Computed values

crystal  symmetry  case  theory  remark  result  observed
Cd5S3Te2  I-4m2  -  Stillinger-Weber (force field)  -  C44 33.44 GPa; VRH Poisson's ratio 0.268; aggregate compressional wave velocity VP 4.059 km/s; vt (polycrystal) 2.284 km/s; Debye temperature from elastic constants 248.6 K  -
AuAl  P2_13  in the PdAl lattice  HSE06  -  calculated Eg 0.0 eV  unstrained AuAl (monoclinic B31, P21/m): band gap = 0 eV (metallic, no gap)
Na4H4TeS3  P1  -  PBEsol  doubtful  static dielectric constant κ 14  -
CsCl-type PdAl  -  ε_biax = +2.4% in the (001) plane  r2SCAN  doubtful: the k-mesh, or the interpolation on it, may be too coarse  elastic strain energy 5.779 meV per atom; mean in-plane normal stress in the tension-positive convention 3.761 GPa  -
Cs2KRbAu4Se4  Imm2  uniaxial [100] strain of +1%  HISS  -  calculated smallest direct gap 3.166 eV  -
AlGa3Te4  Pm-3m  -  r2SCAN  -  ΔEf -0.2 eV per atom  -
Ag4TiGeS6  P1  -  LDA  doubtful: it includes the strain energy of another functional's geometry  ΔEf -0.5 eV per atom  -
BaSr5Ga6  Cm  -  SOGGA11  -  average volume per atom 40 Å^3/atom  -
Ca2Pt3Si  R-3m  -  SG4  -  ΔEf -1.0 eV per atom  -
BaZn4Si3  P4/mmm  -  PBEsol  -  average volume per atom 18 Å^3/atom  -
NaSnGaF6  P3  -  HSE06  -  calculated Eg 5.5 eV  -
SnGe12Si3  P3m1  ε_biax = -3% in the (0001) plane  TM  -  calculated Eg 0.0 eV  -